Calculated properties

the reaction SiHN(C(CH3)(NCH3))(CH3)* → Me-amd* + SiH* on ScSi(010), Me-amd: N,N'-dimethylacetamidinate by non-spin-polarized r2SCAN+rVV10//rev-vdW-DF2 (remark: the same calculation in rev-vdW-DF2 missed its lab check; these minima needn't be the lowest) => forward energy barrier measured from the nearest reactant-side minimum along the reaction path 0.049 eV, reverse activation energy relative to the adjacent product-side local minimum 0.326 eV
C2H5 dissociation into C2H4 and H on Mo3Si(110) by non-spin-polarized r2SCAN+rVV10//rev-vdW-DF2 (remark: the same calculation in rev-vdW-DF2 missed its lab check; these minima needn't be the lowest) => forward energy barrier measured from the nearest reactant-side minimum along the reaction path 1.211 eV, reverse activation energy relative to the adjacent product-side local minimum 0.071 eV